{"formula": "t-Hf0.5Zr0.5O2 (112) slab in vacuum (P42/nmc, 8 cation layers)", "case": "hkl for a 3.6 × 3.6 × 5.2 Å cell, Hf/Zr planes alternating, 1 × (O → NH) per face per 37 Å²", "xc": "r²SCAN on r²SCAN+rVV10 geometries", "remark": "not checked against measurements; it may have no barrier to the lower form; rough, as the bare film leaves this phase; only metastable", "surface functionalization energy per O replaced by NH (from the bare film, reactant NH3, byproduct H2O, negative if downhill) [eV]": 1.306}
{"formula": "free-standing (100) slab of antipolar orthorhombic (Pbca) HfO2 with 6 cation layers", "case": "indices referred to a 10.0 × 5.2 × 5.0 Å cell, 1 × (2 N substituting for 3 O) per 26 Å² surface cell on each side", "xc": "r²SCAN on r²SCAN+rVV10 geometries", "remark": "not checked against measurements; the bare film is only metastable", "formation energy from the clean slab per 2 N substituted for 3 O (NH3 consumed, H2O released, negative if exothermic) [eV]": 5.070}